DFT results

Formula; Case; Theory; Remark; Result
reaction cyclo[C(CHC)CHCHCHCH]* → CHCHCHC(CH)CHC* on Ru(0001) precovered with 2.0 CN per nm²; 1.02 nm² cell; RPBE//rev-vdW-DF2; not checked against measurements; reaction energy with each species adsorbed separately 0.62 eV
N2* dissociation to 2 N* on Rh(111) pre-covered with 11.9 F atoms/nm²; 1.01 nm² cell; optB88-vdW//rev-vdW-DF2; not checked against measurements; reaction energy with each species adsorbed separately 1.48 eV
the reaction MoO* → Mo* + O* on Mo(111); -; RPBE//rev-vdW-DF2; this method puts whole depositions too far uphill; reaction energy with each species adsorbed separately 0.47 eV
CH3CH2CH2* → CH3CH2CH* + H* on the Si-terminated Mo3Si(110) surface; -; optB88-vdW//rev-vdW-DF2; not checked against measurements; reaction energy with each species adsorbed separately 0.74 eV
surface reaction Al(C2H5)3I_ads + Cu_ads → Al(C2H5)2I_ads + Cu(C2H5)_ads on Al-terminated θ-CuAl2(001); -; rev-vdW-DF2; "this method puts whole depositions too far uphill; the surface itself rearranges"; reaction energy with each species adsorbed separately -0.34 eV
bare (111) face of copper; "reaction [C4H9O3P]H* + Hf(NEtMe)4 → [C4H9O3P]Hf(NEtMe)3* + HNEtMe (Hf(NEtMe)4 = tetrakis(ethylmethylamido)hafnium) at a full inhibitor layer of butylphosphonic acid (bound by BuPO3H2 → PC4H10O3* + ½ H2; 5.4 per nm²), less one molecule per cell,, 1.48 nm² cell"; rev-vdW-DF2//r2SCAN+rVV10; "not checked against measurements; a chelated product may be lower; a product has no bond to the surface, and might desorb; the reference layer relaxed to a lower form; the separated products may be too high"; ΔE, separated reactants → separated products 0.75 eV
the reaction Ti(N(CH3)2)2(C2H4)Cl* → Ti(N(CH3)2)2Cl* + C2H4* on Al-terminated γ-TiAl(110); -; optB88-vdW//rev-vdW-DF2; this method puts whole depositions too far uphill; reaction energy with each species adsorbed separately 0.13 eV
CCHCHCHC* dissociation to CCHCHCC* + H* on the CoAl(110) surface exposing both Al and Co; -; optB88-vdW//rev-vdW-DF2; not checked against measurements; reaction energy with each species adsorbed separately 0.44 eV